{"compound": "La3SnSb2", "space_group": "Immm, no. 71", "system": "neutral tin-on-antimony antisite defect, 30-atom cell, from the pure elements", "method": "DFT (r2SCAN)", "formation energy [eV]": 1.68}
{"compound": "InGa4AsSb4", "space_group": "Cm, no. 8", "system": "neutral gallium-site vacancy (site 4 of 4), 30-atom cell, from the pure elements", "method": "N12", "remark": "doubtful: it includes the strain energy of another functional's geometry", "formation energy [eV]": 2.15}
{"compound": "Zr4C2SiSn", "space_group": "P-6m2, no. 187", "system": "neutral carbon-site vacancy, 32-atom cell, from the pure elements", "method": "hybrid DFT (HSE06)", "remark": "doubtful: it includes the strain energy of another functional's geometry", "formation energy [eV]": 3.32}
{"compound": "Cd4Zn3S4Se3", "space_group": "R3m, no. 160", "system": "neutral cadmium-site vacancy (site 1 of 4), 42-atom cell, from the pure elements", "method": "DFT (LDA)", "remark": "doubtful: it includes the strain energy of another functional's geometry", "formation energy [eV]": 3.95}
{"compound": "BaCaGa2Si2", "space_group": "P63/mmc, no. 194", "system": "neutral calcium-site vacancy, 36-atom cell, from the pure elements", "method": "DFT (r2SCAN)", "formation energy [eV]": 2.68}
{"compound": "ScIn2Hf4N7", "space_group": "C2/m, no. 12", "system": "neutral hafnium-site vacancy (site 1 of 2), 28-atom cell, from the pure elements", "method": "DFT (r2SCAN)", "formation energy [eV]": 1.82}
{"compound": "Hf2ZnC", "space_group": "R-3m, no. 166", "system": "neutral zinc-site vacancy, 28-atom cell, from the pure elements", "method": "DFT (LDA)", "remark": "doubtful: it includes the strain energy of another functional's geometry", "formation energy [eV]": 1.84}
{"compound": "Hf4GeC2S", "space_group": "P-6m2, no. 187", "system": "neutral hafnium-site vacancy (site 2 of 2), 32-atom cell, from the pure elements", "method": "DFT (PBEsol)", "remark": "doubtful", "formation energy [eV]": 5.07}
{"compound": "TiNb4TaC6", "space_group": "P1, no. 1", "system": "neutral niobium-site vacancy (site 1 of 4), 36-atom cell, from the pure elements", "method": "DFT (r2SCAN)", "formation energy [eV]": 4.87}
{"compound": "BaAgAlH6", "space_group": "F-43m, no. 216", "system": "neutral aluminum-site vacancy, 36-atom cell, from the pure elements", "method": "DFT (r2SCAN)", "remark": "doubtful: it includes the strain energy of another functional's geometry", "formation energy [eV]": 2.97}
{"compound": "HfSn2PtS8", "space_group": "P3m1, no. 156", "system": "neutral tin-on-sulfur antisite defect (site 7 of 8), 36-atom cell, from the pure elements", "method": "vdW-DF", "remark": "doubtful: it includes the strain energy of another functional's geometry", "formation energy [eV]": 1.57}
{"compound": "Ge4SSe3", "space_group": "Pc", "system": "neutral Ge vacancy (site 2 of 4), 32-atom cell, from the pure elements", "method": "rVV10", "formation energy [eV]": 1.53}
{"compound": "RhZn7", "space_group": "Fm-3m, no. 225", "system": "neutral zinc-site vacancy (next to 12 Zn), 32-atom cell, Rh-rich", "method": "r2SCAN+D3(BJ)-ATM", "formation energy [eV]": -0.13}
{"compound": "Mg2AsPO7", "space_group": "Cm, no. 8", "system": "neutral oxygen-site vacancy (site 2 of 5), 55-atom cell, from the pure elements", "method": "DFT (LDA)", "remark": "doubtful: it includes the strain energy of another functional's geometry", "formation energy [eV]": 2.95}
{"compound": "HfSn2S3Se3", "system": "neutral sulfur-site vacancy (next to 1 Hf and 2 Sn) in a sheet, 27-atom cell, from the pure elements", "method": "SevenNet-l3i5 (machine-learned potential)", "formation energy [eV]": 1.04}
{"compound": "V5P3", "space_group": "P63/mcm", "system": "neutral P-on-V antisite (8-fold site), 32-atom cell, P-rich", "method": "MACE-MPA-0 (machine-learned potential)", "remark": "doubtful", "formation energy [eV]": 1.17}